Calculated properties

dissociative electron attachment to gas-phase AsOBr yielding O⁻ and AsBr by ωB97M-V//ωB97X-D3(BJ) (remark: not checked against measurements) -> 0 K thermochemical threshold energy 3.58 eV
oxygen-vacancy–nitrogen complex near the interface of an amorphous SiO2 film on amorphous InGaZnO4, 0.8 Å deep in a-InGaZnO4, measured from interface 1 by r2SCAN (remark: one site in one model; a metastable level in HSE06; the glass itself may hold the carrier; includes a wider rearrangement of the stack; the same calculation in HSE06 missed its lab check) -> ε(+2/+1) − E_VBM, a-InGaZnO4 1.02 eV
oxygen vacancy (V_O) in a-In2O3, 180-atom cell, configuration 2 by r²SCAN + transition-state theory (remark: a learned potential made the glass; not checked against measurements; corrected for the glass's own relaxation) -> effective activation energy of defect diffusion, charge state +2, 100 to 400 °C 1.14 eV, log10 of the diffusion pre-exponential factor D_0 in cm²/s, charge state +2, 100 to 400 °C -2.0
a-Al2O3 with OH coverage of 7.2 nm⁻², C atom (bonded to 2 H, C and Ga; one of 3 alike) of intact adsorbed GaEt3, surface concentration Γ = 0.90 nm⁻² by r²SCAN on r²SCAN+rVV10 geometries (remark: one small patch, and a learned potential made the glass; the surface is metastable, as it has a lower form) -> ground-state q_Bader(C) -0.32 e, net Bader charge of the core-ionized carbon atom, core-hole charge included -1.15 e, number of electrons gained by the adsorbate on core-hole formation from Bader analysis, which overestimates the charge transfer 0.10, spread of initial-state C 1s binding-energy shifts over like sites (maximum minus minimum) 0.24 eV
Y in place of Hf at the 180° domain wall on (010) in polar orthorhombic (Pca21) HfO2, with the tetragonal pattern reversed and the polar layers in register, which is locally Pbca, charge -1, defect at (0, 0, 0) of the non-polar parent's cell, one defect per 53 Å² of wall by r²SCAN on r²SCAN+rVV10 geometries (remark: not checked against measurements; uncorrected for its images' field, which can attract the wall) -> defect–domain-wall binding energy (positive = attractive) 0.044 eV, absolute energy difference between the two domains 0.002 eV
NH2/NH-terminated β-Si3N4(0001) (6.0 NH2/nm², 6.0 NH/nm²), etch step (*N)2(*NH)Si(OH) + H2O(g) → (*N)2Si(OH)2···*NH2 (H2O adding across the Si-N back bond (to *NH)), supercell cross-section 1.50 nm² by r²SCAN+rVV10 (remark: charges from the smooth valence density) -> Σq_Bader (gas-derived atoms, TS) -0.20 e, summed Bader partial charge of the atoms supplied by the gas (after reaction, before product desorption) -0.34 e
H/Si0.5Ge0.5(100)-(2×1) at a coverage of one H on each dimer atom, etch step (*Ge)2(*SiH)GeH + Cl(g) → (*Ge)2(*SiH)Ge• + HCl(g) (Cl• taking H), supercell cross-section 1.22 nm² by RPBE//r²SCAN+rVV10 (remark: not checked against measurements; one random arrangement of the alloy; without the halogen atom's spin-orbit coupling) -> ΔE (separated reactants → separated products) -1.51 eV, ΔE_rxn from isolated reactants to adsorbed products (before desorption) -1.43 eV
aqueous conversion of [Zn(NO3)(OH)(H2O)3] (distorted octahedral, singlet, ligand bound by 2 O) to [Zn(NO3)(OH)(H2O)4] (octahedral, singlet, ligand bound by 1 O), balanced by liquid water; ligand, in any protonation state: nitrate by ωB97M-V/SMD//B3LYP-D4 with no outer waters (remark: not checked against measurements) -> standard Gibbs free energy change at 25 °C 8.7 kJ mol⁻¹
cyclopentadiene dehydrogenation (C5H6* → C5H5* + H*) on Al/Sc-terminated Al3Sc(111) by optB88-vdW//rev-vdW-DF2 (remark: the same calculation in rev-vdW-DF2 missed its lab check) -> E_a from the adsorbed reactant 0.38 eV, apparent activation energy relative to the gas-phase reactant -0.82 eV
gaseous Hf(NH3), name: amminehafnium by ωB97X-D3(BJ) -> interatomic distance d(Hf-N) 2.428 Å
aqueous cleavage of the Ge-Ge bond of GeH2(GeH3)-GeH3 (a cluster model of germanium) by acid hydrolysis with H3O⁺, direct reaction in 1 M etchant without forming an adduct, 3 extra explicit solvent waters by LC-ωPBE-D3(BJ)/SMD//B3LYP-D4 (remark: this method missed its lab check; the change with temperature is unreliable; ωB97M-V's barriers for Ge and SiGe are far above those from measured etch rates) -> log10 k (Eyring, per bond, k in s⁻¹, 80 °C, 1 M etchant) -18.4, log10 k (Eyring, per bond, k in s⁻¹, 160 °C, 1 M etchant) -14.4
polar Pca2₁ ZrO2 with cation-site Sc and anion-site F fractions of 12.5% and 6.25% respectively, fully relaxed (zero stress), one Zr28Sc4O60F4 SQS realization, single ferroelectric domain, Voigt axes 1 ∥ long lattice vector and 3 ∥ P counted from fluorite by r2SCAN (remark: not checked against measurements) -> stiffness coefficient C44 81 GPa, stiffness coefficient C55 80 GPa, stiffness coefficient C66 112 GPa
SiBr3N(CH3)2 on Si-terminated Mo5Si3(110) by rev-vdW-DF2 (remark: this method missed its lab check on binding energies) -> harmonic Gibbs free energy of adsorption at 10 Pa and 200 °C 0.76 eV, harmonic Gibbs free energy of adsorption at 10 Pa and 300 °C 1.04 eV, harmonic Gibbs free energy of adsorption at 10 Pa and 400 °C 1.32 eV
a-InGaZnO4 with OH coverage of 6.9 nm⁻², I atom (bonded to Zn of the surface; accepting an H bond from O) of reacted SiH2I2 (split into SiH2 (on O), I (on Zn) and I (on In)), surface concentration Γ = 0.86 nm⁻² by r²SCAN on r²SCAN+rVV10 geometries (remark: one small patch, and a learned potential made the glass; the surface is metastable, as it has a lower form; other products may be lower) -> ground-state q_Bader(I) -0.51 e, net Bader charge of the core-ionized iodine atom, core-hole charge included 0.17 e, number of electrons gained by the adsorbate on core-hole formation from Bader analysis, which overestimates the charge transfer 0.30
gaseous NbOI3 by PBE0-D3(BJ) -> central-atom-to-ligand Nb-O distance 1.667 Å, central-atom-to-ligand Nb-I distance 2.633 Å, q_IAO of the central Nb 1.09 e, net Bader charge on the Nb center 2.09 e
ZnTe, Re incorporated on the Zn sublattice by DD-RSH-CAM (remark: a charge may not be stable) -> highest stable charge state 2 e
Ti–Os pair (neutral atoms, isolated), state: lowest found, energy reference: free atoms by scalar-relativistic CCSD(T) (remark: not checked against measurements) -> interaction energy at a separation of 0.9 Å 216.9 eV
Ir(111) (clean surface), ordered monolayer of the phosphonic acid C12H27O3P (R-PO(OH)2 → RPO3H* + ½ H2, R = dodecyl) by rev-vdW-DF2 (remark: this kind of calculation missed its lab check) -> molecular areal density of lowest energy per molecule (candidates 3.93, 4.49 and 5.24) 3.93 molecules/nm²
β-Ga2O3 (C2/m), N on O's site next to N on O's site, charge -1, spin 1/2, on the O site with 3 Ga at a mean 1.87 Å and the O site with 3 Ga at a mean 1.87 Å, about C2h symmetry, nucleus: Ga with 1 N at 1.85 Å and 3 O at 1.85 to 1.88 Å, 1.85 Å from the atom with the most spin, mean of 4 alike by DD-PBE0 on HSE06 geometries (remark: this charge is never the stable one; the isotropic part lacks core polarization) -> ⁶⁹Ga isotropic hyperfine coupling -84.9 MHz, Ga-69 dipolar hyperfine constant A_dip (A∥ = A_iso + 2A_dip) 2.33 MHz
reaction Ru(PhEt)(chd)* → Ru(cyclo[CH2CHCHCHCHCH])(PhEt)* + H* on Ru(10-15), PhEt: ethylbenzene, chd: 1,3-cyclohexadiene by RPBE//rev-vdW-DF2 (remark: a bond is so stretched that an adsorbate may be little more than its pieces) -> E_a from the adsorbed reactant 0.43 eV
monoclinic ZrO2, oxygen–zirconium divacancy, charge -3, spin 1/2, on the O site with 3 Zr at a mean 2.09 Å, about C1 symmetry, nucleus: Zr with 6 O at 2.05 to 2.27 Å, 3.43 Å from the atom with the most spin by DD-PBE0 on HSE06 geometries (remark: hardly checked against measurements for such a metal; the orbital term is left out, and may be large; the isotropic part lacks core polarization) -> anisotropic component (A∥ − A_iso)/2 of the ⁹¹Zr hyperfine tensor -12.4 MHz
the reaction TaF5* + H* → TaF4* + HF* on N-terminated ε-TaN(10-11) by harmonic transition-state theory on r²SCAN+rVV10//rev-vdW-DF2 (remark: the same calculation in rev-vdW-DF2 missed its lab check on barriers; a lower path, on which other bonds change too, may exist; only an estimate, as no saddle converged; a reactant or product has no intact minimum) -> log10 of the forward rate constant in site⁻¹ s⁻¹ at 200 °C and unit coverages -18.8, log10 of the forward rate constant in site⁻¹ s⁻¹ at 300 °C and unit coverages -13.1, log10 of the forward rate constant in site⁻¹ s⁻¹ at 400 °C and unit coverages -9.1
MgO (Fm-3m), B on Mg's site, charge -1 by r2SCAN (remark: such values missed their lab check) -> initial-state O 1s core-level binding energy shift relative to the pristine crystal for an atom 1.4 Å from the defect center 1.89 eV, O 1s core-electron binding energy shift ΔCEBE referenced to defect-free bulk (initial-state model, mean of 4 atoms at a distance of 2.4 Å from the defect centre) -1.08 eV, initial-state O 1s core-level binding energy shift relative to the pristine crystal for an atom 3.0 Å from the defect center -1.37 eV, initial-state O 1s core-level binding energy shift relative to the pristine crystal for an atom 3.3 Å from the defect center -0.19 eV
polar orthorhombic (Pca21) ZrO2 with Mg on 3.12% of the cation sites and compensating vacancies on 1.56% of the O sites, biaxially strained (0%) (111) film, single Zr31MgO63 SQS, coherent polarization reversal by exchange of the polar and nonpolar spacer layers by LDA (remark: the same calculation in r2SCAN+rVV10 missed its lab check; real films switch at far lower fields) -> forward-switching intrinsic E_c, from the steepest gradient of the energy–polarization path 9.1 MV/cm, backward-switching intrinsic E_c, from the steepest gradient of the energy–polarization path 6.7 MV/cm